{"formula": "a Si dangling bond (backed by one Ge, one O and one Si) with P in place of the Si near the interface of HfO2/SiO2 on Si0.5Ge0.5(001) strained to Si", "case": "0.4 Å into the Si0.5Ge0.5 from interface 4, the lower (001) face of Si0.5Ge0.5 against SiO2", "xc": "HISS", "remark": "one site in one model; shallow levels aren't counted", "charge state stable throughout the band gap of Si0.5Ge0.5 [e]": 0.00}
{"formula": "Ge dangling bond (backed by two Si and one Ge) with P in place of the Ge near the interface of SiO2 on relaxed Si0.5Ge0.5(001)", "case": "0.9 Å into the Si0.5Ge0.5 from interface 1", "xc": "hybrid DFT (HSE06)", "remark": "one site in one model; shallow levels aren't counted", "charge state stable throughout the band gap of Si0.5Ge0.5 [e]": 0.00}